Calculated properties

Q: What does PBE+D4 give for a neutral Se vacancy (next to 1 Cd and 3 Hg) in CdHgSe2 in P3m1 (36-atom cell)?
A: The computed largest E$_{g}$ near the Fermi energy is 0.572 eV and the computed HOMO-LUMO energy gap ΔE$_{HL}$ is 0.572 eV.

Q: What does DFT (PBEsol) give for Al$_{2}$NP in P3m1, #156?
A: The a-axis lattice constant is 3.459 angstrom and the cell length c is 5.767 angstrom.

Task: estimate the HSE06@PBE result for I$_{4}$MgPb in P$\bar{3}$m1, #164.
Answer: computed largest E$_{g}$ near the Fermi energy 2.985 eV and computed HOMO-LUMO energy gap ΔE$_{HL}$ 2.985 eV

Task: estimate the DFT (PBEsol) result for the (11$\bar{2}$0) facet of Cd$_{4}$CsP$_{3}$ in R$\bar{3}$m, #166 (10.9-Å-thick slab) (remark: doubtful: the gap is so narrow that the bands may be crossed or inverted).
Answer: computed minimum direct band gap 0.077 eV